Simulation summary

At the r2SCAN meta-GGA level, ordered Mg0.5Zn0.5O in R-3m (ε_[0001] = -1%, uniaxial) (remark: without LO-TO splitting) shows a highest optical phonon frequency at Γ of 637 cm^-1. At the r²SCAN+rVV10 level, TaWSe4 in P-6m2 (ε_[11-20] = +2%, uniaxial) shows a mean density of states in a window of roughly ±0.2 eV centred on EF of 0.406 states/eV per atom. According to GFN1-xTB (tight binding), rock-salt GaN in Fm-3m (-1.5% biaxial strain in the (001) plane) has a wavenumber of the lowest-lying optical phonon at the Brillouin zone centre (negative if imaginary) of -67.68 cm^-1. At the GGA-PBE level, brookite TiO2 in Pbca (+1% biaxial strain in the (001) plane, other dimensions held) shows a me* of 1.75 m_0. In the lab, unstrained TiO2 (anatase, I41/amd) shows an electron mass of 1 m_e (approximate). At the MACE-MPA-0 (machine-learned potential) level, chalcopyrite copper indium diselenide in I-42d (ε_[110] = +1.5%, uniaxial) shows a strain energy of 0.911 meV atom⁻¹ and a uniaxial stress σ (positive in tension) of 0.764 GPa. At the GGA-PBEsol level, corundum-type indium oxide in R-3c shows a lattice parameter a of 5.518 Å, a cell length c of 14.55 Å, a crystal density of 7.210 g/cm3, a nearest-neighbor distance averaged over all atoms of 2.133 Å, a shortest O–X distance (X in the first shell) of 2.133 Å and a maximum distance from O to its first-shell neighbors of 2.260 Å. Experimentally, In2O3 (R-3c) has a = 5.49, c = 14.52 Å (corundum type) and a density of 7.31 g/cm³ (corundum type, calculated from cell). At the DFT-LDA level, ordered Ba0.5Sr0.5NbO3 in Fm-3m shows a mean density of states in a window of roughly ±0.2 eV centred on EF of 0.239 states/eV per atom. According to PW91+SOC, a 2D sheet of LaYGeI2 (biaxial strain ε∥ = +1.5%) has a calculated energy band gap of 0.37 eV. According to GGA-PBEsol, B2 MgSc in Pm-3m (remark: without LO-TO splitting) has a highest optical phonon frequency at Γ of 265 cm^-1. At the GGA-PBEsol level, ordered Sc0.8Ga0.2N in R-3m shows a V/N of 10.8 Å³ per atom. According to rev-vdW-DF2, ScGe2InTe5 in P3m1 has a V/N of 29.0 Å³ per atom. According to PET-MAD-S 1.6 (machine-learned potential), Hg4ZnSe5 in R3m has a V/N of 28.3 Å³ per atom. According to r2SCAN meta-GGA, SnSi5C6 in C2 has a shortest C–X distance (X in the first shell) of 1.881 Å and a maximum distance from C to its first-shell neighbors of 2.129 Å. According to GGA-PBEsol, AuAlSe2 in P-3m1 has a mean density of states in a window of roughly ±0.2 eV centred on EF of 0.329 states/eV per atom and an average band velocity magnitude at EF of 3.926 10⁵ m/s. At the GGA-PBE level, FePtPdNi in P2/m shows a calculated energy band gap of 0.00 eV. According to PET-OMat-S+D3(BJ) (machine-learned potential), MoSeTe in P3m1 (+1.5% biaxial strain in the (0001) plane) has a V/N of 22.4 Å³ per atom. At the GGA-PBE level, antifluorite Mg2Sn in Fm-3m (at 3 GPa) shows a wavenumber of the lowest-lying optical phonon at the Brillouin zone centre (negative if imaginary) of 205.6 cm^-1. According to GGA-PBE, Pb2TiVSe6 in Pmm2 (remark: doubtful: it includes the strain energy of another functional's geometry) has a formation energy of -0.52 eV atom⁻¹. According to r2SCAN meta-GGA, LaPb2TaO6 in C2/m (biaxial ε∥ = +1.2%, (001) plane) has a harmonic mean of the directional hole effective masses of 0.861 m_0, a strain energy of 1.908 meV atom⁻¹ and a ⟨σ∥⟩ (tension positive) of 1.659 GPa. At the GGA-PBEsol level, ordered NiGe0.25Si0.75 in R3 (biaxial ε∥ = -0.5%, (0001) plane) shows a mean density of states in a window of roughly ±0.2 eV centred on EF of 0.338 states/eV per atom, a strain energy of 0.489 meV atom⁻¹ and a ⟨σ∥⟩ (tension positive) of -1.343 GPa. According to GGA-PBE, WC-type molybdenum mononitride has a N(EF) of 0.552 states/eV per atom and an average band velocity magnitude at EF of 6.245 10⁵ m/s. At the TPSS level, Pt4Pd3NiSi8 in Pm shows a mean density of states in a window of roughly ±0.4 eV centred on EF of 0.266 states/eV per atom. According to PBE0@PBE, paraelectric LiNbO3 in R-3c has a calculated Eg (direct) of 5.262 eV. When LiNbO3 (R3c) is measured, the smallest direct gap is 4.0 eV (single crystal, 298 K, direct transition). According to revPBE, indium phosphide has a harmonic mean of the directional hole effective masses of 0.095 m_0. In the lab, InP (F-43m) shows a hole mass of 0.56 m_e (300 K).